DFT results

With r2SCAN+U, we obtain for cubic K₂LiCrF₆ (Fm3̄m, No. 225) (remark: the magnetic order is undecided) a largest atomic moment of 2.40 μB, a magnetisation of 0.00 T and a lead of parallel spins over the best other order of 0.0 meV per magnetic atom. Calculations on trigonal CaGaSnH (P3m1, No. 156) with r2SCAN+rVV10 yield a hole mass in the heaviest direction of 0.57 mₑ, a holes' distance to the next band at their edge of 0.00 eV, an electrons' least distance to the next band, among the states near their edge of 0.69 eV, a holes' least distance to the next band, among the states near their edge of 0.00 eV, a mean mass of the heavier carrier of 0.30 mₑ and a contrast between the electrons' and the holes' directions of 7.2. With LDA, we obtain for hexagonal YZnGa (P6̄m2, No. 187) a density of 6.63 g/cm³ and a states at Fermi level of 0.14 per eV per atom. With r2SCAN+rVV10, we obtain for tetragonal AgBiF₄ (I4₁/amd, No. 141) a calculated band gap of 3.30 eV. Calculations on monoclinic TmAg₂AsSe₄ (P2, No. 3) with r2SCAN (remark: 4f moments left out) yield a net magnetic moment of 0.00 μB/atom. Calculations on η-Hf₃N₂ with r2SCAN yield a density of 13.50 g/cm³, an energy above competing phases of -28 meV/atom, a cohesive energy of 7.34 eV/atom and a states at Fermi level of 0.25 per eV per atom. Calculations on tetragonal Ag₄VO₄ (I4̄, No. 82) with r2SCAN+rVV10 yield a formation energy of -1.09 eV/atom. Calculations on monoclinic InSiH₂Cl (P2₁/m, No. 11) with the Bethe-Salpeter equation (on r2SCAN's bands) yield a binding energy of the lowest singlet exciton by the Bethe-Salpeter equation of 0.408 eV, a height of the first bright exciton above the lowest singlet of 13 meV, a total oscillator strength of the first bright exciton of 1.25 per nm³, a best-polarised oscillator strength of the first bright exciton of 3.8 per nm³ and a height of the lowest singlet exciton above the lowest triplet of 295.1 meV. With r2SCAN, we obtain for cubic Pd₂AlGe (Fm3̄m, No. 225) a volume of 14.7 Å³/atom. Calculations on orthorhombic CsPbSb (Imm2, No. 44) with r2SCAN yield a calculated band gap of 0.83 eV. Calculations on hexagonal SrCaAs₂ (P6̄2m, No. 189) (temperature: 300, grain: 50, mass of: Sr, mass: 40.1) with Boltzmann equation in r2SCAN+rVV10, with Sr's mass set to 40.1 yield a share of the lattice thermal conductivity that is tunnelling between modes at 300 K by the Boltzmann equation in r2SCAN, with one element's mass changed of 5 %, a share of the heat-carrying phonons' scattering that is by four-phonon collisions at 300 K by the Boltzmann equation in r2SCAN, with one element's mass changed of 5 %, a free path beyond which half of the heat is carried at 300 K by the Boltzmann equation in r2SCAN, with one element's mass changed of 38.7 nm and a mean lattice thermal conductivity in grains of 50 nm at 300 K by the Boltzmann equation in r2SCAN, with one element's mass changed of 2.55 W/(m K). Calculations on β-CsPbBr₃ with r2SCAN+rVV10 yield a formation energy of -1.47 eV/atom. Calculations on a (213̄0) slab of hexagonal BeTe (P6₃mc, No. 186) with r2SCAN yield a surface energy of 0.46 J/m2. Calculations on cubic LiCu (Pm3̄m, No. 221) with r2SCAN yield a formation energy of 0.09 eV/atom. Calculations on tetragonal NaRuAs (P4/nmm, No. 129) with phonons alone in r2SCAN, at 300 K yield a mean free path of electrons at 300 K in r2SCAN of 14.7 nm. With r2SCAN, we obtain for tetragonal Zr₃Ir (I4̄2m, No. 121) a spin polarisation of the current, negative for the minority spin of -3 %, a lowest plasma frequency of any direction of 1.93 eV, a highest plasma frequency of any direction of 2.20 eV, a resistivity times mean free path of 23.6 10⁻¹⁶ Ω m², a resistivity times mean free path, along the best axis of 19.8 10⁻¹⁶ Ω m² and a resistivity times mean free path, along the worst axis of 26.0 10⁻¹⁶ Ω m².